{"formula": "a free-standing (010) film of 6 cation layers cut from polar orthorhombic (Pca21) Hf0.5Zr0.5O2", "case": "polar axis c, Hf and Zr in alternate planes, at +1.5% biaxial strain, bare", "xc": "HSE06 on r²SCAN+rVV10 geometries", "remark": "this method missed its lab check; it may have no barrier to the lower form; only metastable; the k-mesh can miss a band edge", "ionisation energy (from the bulk band edge, mean of both faces) [eV]": 8.59}
{"formula": "a free-standing (010) film of 6 cation layers cut from polar orthorhombic (Pca21) ZrO2", "case": "polar axis c, at -3% biaxial strain, bare", "xc": "HSE06 on r²SCAN+rVV10 geometries", "remark": "not checked against measurements; the k-mesh can miss a band edge", "ionisation energy (face with the higher vacuum level) [eV]": 8.39, "ionisation energy (face with the lower vacuum level) [eV]": 8.34, "electron affinity (face with the higher vacuum level) [eV]": 3.39, "electron affinity (face with the lower vacuum level) [eV]": 3.35, "computed band gap (counting any surface states) [eV]": 5.00}
{"formula": "vacuum-separated HfO2 (100) slab containing 5 cation planes and constructed from the non-centrosymmetric orthorhombic structure (space group Pca2_1)", "case": "without surface passivation, polar axis along [001]", "xc": "one-shot HSE06 on r²SCAN+rVV10 orbitals and geometries", "remark": "this method missed its lab check; the k-mesh can miss a band edge", "ionisation energy (from the bulk band edge, mean of both faces) [eV]": 8.77}
{"formula": "free-standing rock-salt (Fm-3m) MgO(110) slab with 10 cation layers", "case": "2×2 slab, coverage of 7 H2O per 50 Å² on each face", "xc": "r²SCAN+rVV10", "remark": "the same calculation in HSE06 missed its lab check; some molecules are loosely bound and turn easily; sensitive to the arrangement of H; the k-mesh can miss a band edge", "ionisation energy (from the bulk band edge, mean of both faces) [eV]": 7.12}
{"formula": "vacuum-separated ZrO2 (101) slab containing 6 cation planes and constructed from the tetragonal structure (space group P42/nmc)", "case": "indexing cell: 3.6 × 3.6 × 5.2 Å, surfaces: bare, defects per 45 Å² cell: 2 La_Zr and 1 V_O, dopant position: outermost cation layer", "xc": "one-shot HSE06 on r²SCAN+rVV10 orbitals and geometries", "remark": "not checked against measurements; the k-mesh can miss a band edge", "ionisation energy (face near the dopants) [eV]": 7.45, "ionisation energy (far face) [eV]": 7.88, "electron affinity (face near the dopants) [eV]": 1.93, "electron affinity (far face) [eV]": 2.35, "computed band gap (counting any surface states) [eV]": 5.53}
{"formula": "isolated slab of 10 cation layers cut parallel to the (-201) plane of β-Ga2O3 (space group C2/m)", "case": "Miller indices referred to a 12.2 × 3.0 × 5.8 Å cell, clean surface", "xc": "one-shot HSE06 on r²SCAN+rVV10 orbitals and geometries", "remark": "not checked against measurements; the k-mesh can miss a band edge", "ionisation energy (mean of both faces) [eV]": 8.88, "electron affinity (mean of both faces) [eV]": 4.94, "computed band gap (counting any surface states) [eV]": 3.94}
{"formula": "free-standing GeO2 in the rutile structure (P42/mnm, (100) slab, thickness = 4 cation layers)", "case": "clean surface", "xc": "one-shot HSE06 on r²SCAN+rVV10 orbitals and geometries", "remark": "not checked against measurements; the k-mesh can miss a band edge", "ionisation energy (mean of both faces) [eV]": 9.76, "electron affinity (mean of both faces) [eV]": 5.60, "computed band gap (counting any surface states) [eV]": 4.16}
{"formula": "anatase TiO2 (001) (bulk I41/amd, free-standing slab, 6 cation layers)", "case": "2×2 slab, coverage of 3 HCl per 57 Å² on each face", "xc": "r²SCAN+rVV10", "remark": "not checked against measurements; sensitive to the arrangement of H; the k-mesh can miss a band edge", "ionisation energy (face with the higher vacuum level) [eV]": 7.81, "ionisation energy (face with the lower vacuum level) [eV]": 7.77, "electron affinity (face with the higher vacuum level) [eV]": 5.87, "electron affinity (face with the lower vacuum level) [eV]": 5.84, "computed band gap (counting any surface states) [eV]": 1.94}
{"formula": "free-standing θ-Al2O3(010) slab (C2/m) with 10 cation layers", "case": "Miller indices referred to a 11.8 × 2.9 × 5.6 Å cell, clean surface", "xc": "r²SCAN+rVV10", "remark": "not checked against measurements; the k-mesh can miss a band edge", "ionisation energy (mean of both faces) [eV]": 6.64, "electron affinity (mean of both faces) [eV]": 3.14, "computed band gap (counting any surface states) [eV]": 3.50}
{"formula": "m-HfO2 (-111) slab in vacuum (P21/c, 6 cation layers)", "case": "bare, doped with 1 La for Hf and 1 F for O per 44 Å² cell, dopants in the second cation layer", "xc": "r²SCAN+rVV10", "remark": "not checked against measurements; the k-mesh can miss a band edge", "ionisation energy (face near the dopants) [eV]": 7.03, "ionisation energy (far face) [eV]": 6.56, "electron affinity (face near the dopants) [eV]": 3.09, "electron affinity (far face) [eV]": 2.61, "computed band gap (counting any surface states) [eV]": 3.95}
{"formula": "free-standing rock-salt (Fm-3m) AlN(110) slab with 12 cation layers", "case": "clean surface", "xc": "one-shot HSE06 on r²SCAN+rVV10 orbitals and geometries", "remark": "this method missed its lab check; the k-mesh can miss a band edge", "ionisation energy (from the bulk band edge, mean of both faces) [eV]": 6.12}
{"formula": "10-cation-layer free-standing (11-20) slab of hexagonal wurtzite ZnO (P63mc)", "case": "3 HF(ads) per side per cell, cell area 29 Å²", "xc": "one-shot HSE06 on r²SCAN+rVV10 orbitals and geometries", "remark": "this method missed its lab check; sensitive to the arrangement of H; the k-mesh can miss a band edge", "ionisation energy (from the bulk band edge, mean of both faces) [eV]": 7.87}